Calculated properties

## cubic diamond (C), diffusion of interstitial W, path: the lowest for long-range travel, charge 0
HSE results
migration energy: 4.20 eV

## bixbyite In2O3, diffusion of interstitial As, path: the lowest for long-range travel, charge +3
GGA-PBEsol results
remark: not checked against measurements
migration energy: 1.53 eV

## 4H-SiC, B–vacancy pair moving on the Si sublattice, path: the lowest for long-range travel within one plane, charge 0
DD-r2SCAN results
remark: not checked against measurements
migration energy: 6.65 eV

## diamond-cubic Ge in Fd-3m, C migration by the interstitial mechanism, path: the lowest for long-range travel, charge 0
GGA-PBEsol results
migration energy: 0.72 eV

## orthorhombic HfSi in Pnma, Hf–Si vacancy pair
r²SCAN results
remark: this method missed its lab check on diffusion in compounds; a lower path may exist
migration energy along a: 2.26 eV
sum of defect formation energy and migration barrier along a, stoichiometric crystal at 300 °C: 6.08 eV
activation energy for migration along [001]: 2.27 eV
activation energy for diffusion along c (formation + migration), stoichiometric crystal at 300 °C: 6.10 eV

## Cu3Al in Pmmn, Al on Cu's site paired with one Cu vacancy, with the a axis shorter than b
r²SCAN results
remark: this method missed its lab check on diffusion in compounds; a lower path may exist
migration energy along a: 0.90 eV
sum of defect formation energy and migration barrier along a, stoichiometric crystal at 300 °C: 2.21 eV
migration barrier along the a axis relative to the lowest metastable state on the path: 0.81 eV
migration energy Em (∥ b): 0.87 eV
total diffusion barrier along the b axis including defect formation, at stoichiometry and 300 °C: 2.18 eV
migration energy along b, referenced to the lowest-energy metastable state on the migration path: 0.77 eV

## hexagonal AlV2C in P6_3/mmc, diffusion of interstitial Cu
RPBE on r2SCAN geometries results
remark: not checked against measurements
migration barrier within the (001) plane: 0.63 eV
upper limit on the migration energy for diffusion in all three dimensions: 6.82 eV
formation energy of the highest transition state for Cu migration, referenced to bulk Cu: 2.69 eV

## face-centered cubic Au, Zr–vacancy pair moving on the Au sublattice, path: the lowest for long-range travel
GGA-PBEsol results
migration energy: 1.37 eV

## Ir in Fm-3m, Ag migration by the vacancy mechanism, on Ir's site, paired with a vacancy of Ir
optB86b-vdW on r2SCAN geometries results
remark: not checked against measurements
migration barrier in all three dimensions: 2.49 eV
E_saddle,max (solute hops) − E_min (solute–vacancy pair): 1.07 eV
binding energy of the solute–vacancy pair (positive values mean binding): 0.17 eV

## Al adatom on Al/Ti-terminated D022 Al3Ti(112), ideal bulk termination
RPBE results
remark: the same calculation in r2SCAN missed its lab check on pure metals' adatoms; uses lower magnetic states in which it wasn't relaxed; this ideal face wouldn't be stable in equilibrium
Em∥, migration barrier in the [11-1] direction: 0.61 eV
Ea of diffusion ∥ [11-1], formation energy included, stoichiometric crystal at 300 °C: 1.09 eV
migration barrier perpendicular to [11-1]: 0.54 eV
sum of formation and migration energies for diffusion across [11-1], stoichiometric composition at 300 °C: 1.02 eV
ΔE_mig (⊥ [11-1], relative to lowest metastable state on path): 0.17 eV

## tetragonal Ti2N in P4_2/mnm, diffusion of interstitial Co
RPBE on r2SCAN geometries results
remark: not checked against measurements
energy barrier for migration parallel to [001]: 0.42 eV
migration barrier in all three dimensions: 2.23 eV
formation energy of the highest transition state for Co migration, referenced to bulk Co: 3.18 eV

## RuAl in Pm-3m, Li migration by the vacancy mechanism, on Al's site, paired with a vacancy of Al
RPBE on r2SCAN geometries results
remark: not checked against measurements; a structure wasn't relaxed in its final electronic state; an upper bound; activation energies built on it missed their lab check
migration barrier in all three dimensions: 3.00 eV
E_saddle,max (solute hops) − E_min (solute–vacancy pair): 2.58 eV

## hexagonal MoC in P-6m2, vacancy-assisted Al migration, occupying the C lattice site, associated with a missing C atom
HSE06 on r2SCAN geometries results
remark: not checked against measurements; an upper bound; a hybrid on so coarse a k-mesh is unreliable in a metal; activation energies built on it missed their lab check
migration barrier within the (001) plane: 2.43 eV

## cubic TaC in Fm-3m, diffusion of interstitial Si
RPBE on r2SCAN geometries results
remark: not checked against measurements
migration barrier in all three dimensions: 2.85 eV
formation energy of the highest transition state for Si migration, referenced to bulk Si: 10.09 eV

## wurtzite AlN, diffusion of interstitial Cr, path: the lowest for long-range travel within one plane, charge 0
HSE results
remark: a change of spin could lower the barrier; not checked against measurements
migration energy: 0.94 eV
activation volume for migration (positive when the barrier increases with pressure): 9.7 Å³

## orthorhombic HfO2 in Pca2_1, diffusion of interstitial Si, path: the lowest for long-range travel along one line, charge +4
r²SCAN results
remark: not checked against measurements
migration energy: 1.85 eV

## hexagonal TaSi2 in P6_222, vacancy-assisted Ni migration, occupying the Si lattice site, associated with a missing Si atom
r²SCAN results
remark: not checked against measurements; activation energies built on it missed their lab check
energy barrier for migration parallel to [001]: 1.02 eV
upper limit on the migration energy for diffusion in all three dimensions: 1.13 eV
E_saddle,max (solute hops) − E_min (solute–vacancy pair): 1.02 eV

## WC in P-6m2, Ni migration by the interstitial mechanism
r²SCAN results
remark: not checked against measurements
migration barrier within the (001) plane: 4.01 eV
upper limit on the migration energy for diffusion in all three dimensions: 5.44 eV
formation energy of the highest transition state for Ni migration, referenced to bulk Ni: 9.46 eV

## the Ru vacancy on hcp Ru(11-21), ideal cut
GGA-PBEsol results
remark: the same calculation in r2SCAN missed its lab check on pure metals' adatoms; this ideal face wouldn't be stable in equilibrium; the path runs obliquely to this direction
Em∥, migration barrier in the [1-10] direction: 1.34 eV
migration barrier perpendicular to [1-10]: 1.34 eV

## cubic Mo3Si in Pm-3n, substitutional Mo on the Si sublattice paired with a single Si vacancy
GGA-PBEsol results
remark: the same calculation in r2SCAN missed its lab check on diffusion in compounds
migration energy: 3.89 eV
sum of defect formation energy and migration barrier, stoichiometric crystal at 300 °C: 8.72 eV
migration barrier relative to the lowest metastable state along the path: 3.21 eV

## tetragonal Mo2N in I4_1/amd, vacancy-assisted Ti migration, occupying the Mo lattice site, associated with a missing Mo atom
PBEsol on r2SCAN geometries results
remark: not checked against measurements; the host's order may not be its lowest; the perfect host can distort, which makes this less sure; a lower path may be missing; activation energies built on it missed their lab check
migration barrier within the (001) plane: 2.66 eV
upper limit on the migration energy for diffusion in all three dimensions: 2.73 eV
E_saddle,max (solute hops) − E_min (solute–vacancy pair): 2.25 eV

## TaN in P-6m2, W migration by the interstitial mechanism
HSE06 on r2SCAN geometries results
remark: not checked against measurements; a hybrid on so coarse a k-mesh is unreliable in a metal
migration barrier within the (001) plane: 2.05 eV

## Rh in Fm-3m, Li migration by the vacancy mechanism, on Rh's site, paired with a vacancy of Rh
r²SCAN results
remark: not checked against measurements
migration barrier in all three dimensions: 1.64 eV
E_saddle,max (solute hops) − E_min (solute–vacancy pair): 0.52 eV
binding energy of the solute–vacancy pair (positive values mean binding): 0.00 eV

## monoclinic AlCu in C2/m, vacant Cu site, β = 125°
r²SCAN results
remark: this method missed its lab check on diffusion in compounds
migration energy along a: 1.47 eV
sum of defect formation energy and migration barrier along a, stoichiometric crystal at 300 °C: 1.88 eV
migration energy Em (∥ b): 1.47 eV
total diffusion barrier along the b axis including defect formation, at stoichiometry and 300 °C: 1.88 eV

## wurtzite ZnO, Li–vacancy pair moving on the Zn sublattice, path: the lowest for long-range travel within one plane, charge -3
r²SCAN results
remark: the pair may not be bound; a loosely converged saddle; not checked against measurements
migration energy: 1.05 eV

## Y adatom on Al/Y-terminated C15 Al2Y(110), bulk-truncated surface, most stable termination
GGA-PBEsol results
remark: the same calculation in r2SCAN missed its lab check on pure metals' adatoms; its lowest form is Y on Al's site plus Al adatom; this ideal face wouldn't be stable in equilibrium
Em∥, migration barrier in the [-110] direction: 1.67 eV
Ea of diffusion ∥ [-110], formation energy included, stoichiometric crystal at 300 °C: 2.15 eV
migration energy in the [-110] direction referenced to the lowest metastable state on the path: 1.37 eV

## monoclinic ZrHfO4 in Pc, diffusion of interstitial Pt, an ordered alloy, path: the lowest for long-range travel along one line, charge 0
HSE results
remark: not checked against measurements
migration energy: 0.81 eV

## zinc-blende GaAs in F-43m, Sn migration by the vacancy mechanism, path: the lowest for long-range travel, on Ga's site, paired with a vacancy of Ga, charge -2
r²SCAN results
migration energy: 2.16 eV

## cubic BN in F-43m, As–vacancy pair moving on the N sublattice, path: the lowest for long-range travel, charge +1
HSE results
remark: not checked against measurements
migration energy: 7.27 eV
activation volume for migration (positive when the barrier increases with pressure): 3.6 Å³
rate of change of the diffusion barrier with equibiaxial tensile strain in the (001) plane, lowest value over orientations: -384 meV/%
biaxial strain sensitivity of the activation energy for migration, (001) plane, tension positive, signed maximum over orientations: 253 meV/%
smallest signed change in migration barrier per unit tensile strain over all orientations, uniaxial stress along [110]: -255 meV/%
(∂Em/∂ε)_max over orientations, uniaxial stress along [110], tension positive: 157 meV/%

## the Si vacancy on Ni/Si-terminated δ-Ni2Si(001), ideal cut, lowest-energy termination
r²SCAN results
remark: this method missed its lab check on pure metals' adatoms; its lowest form is Si vacancy plus Ni vacancy plus Ni adatom; a lower form of the defect may exist; may not be converged with the cell's size; this ideal face wouldn't be stable in equilibrium
Em∥, migration barrier in the [010] direction: 0.97 eV
TS energy along [010] relative to the unreconstructed defect: 0.82 eV

## orthorhombic NiSi in Pnma, diffusion of interstitial Ge, lattice parameters b < a < c
PBEsol on r2SCAN geometries results
remark: not checked against measurements
energy barrier for migration parallel to [010]: 1.47 eV
migration barrier in all three dimensions: 1.76 eV
formation energy of the highest transition state for Ge migration, referenced to bulk Ge: 4.78 eV
ΔE (true interstitial − most stable form, on a host atom's site): 1.34 eV
migration barrier for purely interstitial diffusion, without occupying a host lattice site: 0.48 eV

## Ti adatom on the Si/Ti-terminated (101) surface of FeB-type TiSi, bulk-truncated surface, most stable termination
RPBE results
remark: the same calculation in r2SCAN missed its lab check on pure metals' adatoms; a lower path may exist; uses lower magnetic states in which it wasn't relaxed
Em∥, migration barrier in the [010] direction: 1.20 eV
Ea of diffusion ∥ [010], formation energy included, stoichiometric crystal at 300 °C: 1.81 eV
migration barrier perpendicular to [010]: 3.20 eV
sum of formation and migration energies for diffusion across [010], stoichiometric composition at 300 °C: 3.81 eV